## the gas-phase reaction Rh(hfac)(cod) → Rh(hfac) + cod, cod: 1,5-cyclooctadiene, hfac: hexafluoroacetylacetonato
PBE0-D3(BJ) results
shortest Rh-C distance to the leaving ligand in the reactant: 2.093 Å
longest Rh-C contact to the leaving ligand before dissociation, in the reactant: 2.107 Å
sum of Wiberg-Mayer bond orders to the leaving ligand: 2.05
q_Bader(leaving ligand) in the reactant: 0.04 e
non-ZPE-corrected dissociation energy to fragments in their unrelaxed geometries: 473 kJ/mol